DFT results

copper tantalum telluride [Fmm2] was studied in strained cells' stresses (r2SCAN), where its longitudinal modulus, as AMSET was given it equals 66 GPa.

Within strained cells' stresses (r2SCAN+rVV10), ScSbSe<sub>3</sub> [R3m] (temperature: 600, bands: hse06, carriers: electrons, doping: 19) is found to have a longitudinal modulus, as AMSET was given it of 69 GPa.

Within strained cells' stresses (r2SCAN), PdAg<sub>2</sub>O<sub>3</sub> [C2/m] is found to have a longitudinal modulus, as AMSET was given it of 144 GPa.

Within strained cells' stresses (r2SCAN+rVV10), Sc<sub>2</sub>CaSe<sub>4</sub> [P2/m] is found to have a longitudinal modulus, as AMSET was given it of 99 GPa.

Within strained cells' stresses (r2SCAN), omeiite (OsAs2) [Pnnm] (temperature: 300, bands: hse06, carriers: electrons, doping: 19) is found to have a longitudinal modulus, as AMSET was given it of 359 GPa.

Within strained cells' stresses (r2SCAN+rVV10), Sr<sub>2</sub>GeI<sub>2</sub> [P2<sub>1</sub>/m] (temperature: 600, bands: hse06, carriers: holes, doping: 19) is found to have a longitudinal modulus, as AMSET was given it of 48 GPa.

Within strained cells' stresses (r2SCAN+rVV10), Cs2PdC2 [P-3m1] (temperature: 600, bands: hse06, carriers: electrons, doping: 19) is found to have a longitudinal modulus, as AMSET was given it of 52 GPa.

Within strained cells' stresses (r2SCAN), RuTe2 [Pa-3] (temperature: 600, bands: hse06, carriers: holes, doping: 21) is found to have a longitudinal modulus, as AMSET was given it of 234 GPa.